When the band of the bend of OH bonded to Hf and Si (one mode per cell) at the reacting site before the step O-HfBr3* + H2S → O-HfBr2(SH)* + HBr (earlier: HfBr4 binds at O-H and loses Br as HBr) on α-cristobalite SiO2(101) surface with 4.9 single silanol groups per nm² (supercell cross-section 1.6 nm²) is calculated with rev-vdW-DF2 (remark: not checked against measurements), the infrared intensity (per cell, field normal to the surface) is 82 km/mol.